First-principles data

* Al2BiLaO6 (Imm2): DFT-PBE heat of formation -2.7 eV/atom
* MgZnO2 (C2/c): DFT (LDA) (remark: doubtful: it includes the strain energy of another functional's geometry) heat of formation -2.2 eV/atom